Ti2CSi [P63/mmc], Sn substituting for Si, 1 in 8 | GGA-PBEsol | ΔE_sub: 0.56 eV
Ta3B2 [P4/mbm], In(Ta) defect (12-fold site), 1/18 substitution | r2SCAN meta-GGA | ΔE_sub: 2.45 eV
La2PtNi4Sb3 [C222], As substituting for Sb (5-fold site), 1 in 9 | GGA-PBEsol | ΔE_sub: -0.64 eV
monoclinic lanthanum vanadate, Ti(V) defect, 1/4 substitution | HSE06 hybrid DFT (remark: doubtful: two programs disagree under PBEsol) | ΔE_sub: 1.50 eV
Nb5Se4 [I4/m], Bi(Nb) defect (7-fold site), 1/15 substitution | r2SCAN meta-GGA | ΔE_sub: 3.79 eV
CuAs7PS7Br [P2_1/c], Se(Br) defect, 1/4 substitution | DFT-LDA | ΔE_sub: 1.90 eV
CoPt5 [Amm2], Ni substituting for Pt (site 3 of 5), 1 in 30 | r2SCAN meta-GGA (remark: doubtful: it includes the strain energy of another functional's geometry) | ΔE_sub: -0.29 eV
Ga5Al2As4Sb3 [Cm], S substituting for As (site 4 of 4), 1 in 12 | PET-OMat-S (machine-learned potential) | ΔE_sub: 0.01 eV
LiNbO3-type MgTiO3 [R3c], P substituting for Mg, 1 in 8 | r2SCAN+rVV10 (remark: doubtful: it includes the strain energy of another functional's geometry) | ΔE_sub: 6.33 eV
ilmenite nickel titanate [R-3], Lu(Ti) defect, 1/8 substitution | HSE06 hybrid DFT (remark: not the ground state; doubtful: it includes the strain energy of another functional's geometry) | ΔE_sub: 2.79 eV
GaAl5As5Sb [P3m1], Te(Sb) defect, 1/4 substitution | DFT-LDA (remark: doubtful: it includes the strain energy of another functional's geometry) | ΔE_sub: -0.05 eV
Ti2Mo3Si4 [P2_1/c], In(Si) defect (next to 4 Mo, 1 Si and 4 Ti), 1/16 substitution | PET-OMAD-S (machine-learned potential) | ΔE_sub: 2.24 eV
Ti2B3 [C2/c], Al substituting for B (site 3 of 3), 1 in 30 | r2SCAN meta-GGA | ΔE_sub: 3.31 eV
HfNi4Al3 [R-3m], Ga(Al) defect (8-fold site), 1/12 substitution | r2SCAN meta-GGA | ΔE_sub: 0.66 eV
CrFeNi6 [P4/mmm], Au(Ni) defect (next to 2 Cr, 2 Fe and 8 Ni), 1/24 substitution | GGA-PBEsol | ΔE_sub: 0.77 eV
PbBiO2Cl [P2_1/m], As(Bi) defect, 1/8 substitution | PET-OMat-S (machine-learned potential) | ΔE_sub: 0.54 eV